First-principles data

Crystal; Space group; Case; Functional; Remark; Result
A15 V3Ir; -; -; PBEsol; -; density of states within about 0.4 eV of the Fermi level 0.829 states/eV per atom
Mg2CdHg4Te7; #160; neutral magnesium vacancy (V_Mg) (site 2 of 2), 42-atom supercell; r²SCAN; -; "mean outward shift of the defect site's first shell of neighbours -0.205 Å; largest shift of a host atom 0.341 Å"
Ti2MoAl8Ni; #156; -; HSE06; doubtful: it includes the strain energy of another functional's geometry; energy of formation -0.3 eV/atom
ordered SrMg0.5Zn0.5(110) surface; #123; 13.7 Å thin film; r2SCAN+SOC; -; calculated band gap 0.0 eV
Sn2As2Te5; #164; chlorine-for-tellurium substitution (Cl_Te) (next to 3 As and 3 Sn), 1-in-20 replacement; HSE06; -; calculated gap between filled and empty levels 0.000 eV
ordered Cd0.75Zn0.25Se; #215; neutral zinc-on-cadmium antisite (Zn_Cd), 32-atom cell, μi = μi(pure element); HSE06; doubtful: it includes the strain energy of another functional's geometry; defect formation energy -0.2 eV
Sr4Sn2Bi5(100) surface; #10; 16.0 Å thin film; HSE06; -; work function 4.1 eV
HfZr2TiN4; #12; neutral hafnium vacancy (V_Hf), 32-atom cell, μi = μi(pure element); HSE06; doubtful: it includes the strain energy of another functional's geometry; defect formation energy 2.5 eV
HfZrTi2N4; P4/mmm; Ge substituting for Ti, 1 in 8; HSE06; -; density of states within about 0.4 eV of the Fermi level 0.313 states/eV per atom
Nb6Mn7(10-11) surface; #166; 8.2 Å thin film; PBEsol; -; net moment 0.4 μB/atom
CaY2Al9; #166; neutral yttrium-on-aluminum antisite (Y_Al) (site 2 of 3), 48-atom supercell; HSE06; -; density of states within about 0.4 eV of the Fermi level 0.372 states/eV per atom
cubic CaAuBi(110) surface; -; 19.4 Å thin film; PBEsol; -; work function 3.5 eV
K3Cd3OCl8; #1; pair in the middle configuration; HSE06; doubtful: it includes the strain energy of another functional's geometry; interaction energy of the pair (negative for attraction) 0.068 eV
Pd6CuAl2(001) surface; #69; 12.1 Å thin film; r²SCAN; -; work function 4.7 eV
Hg2Zn6S5Se3; #160; -; HSE06; -; "calculated widest gap near the Fermi level 0.800 eV; calculated gap between filled and empty levels 0.800 eV"
BeZnS2; -; thin film exposing the (010) face, ~12 Å thick ({10-10} of the parent hexagonal lattice), outermost S replaced by Se; HSE06; -; calculated smallest direct gap 3.807 eV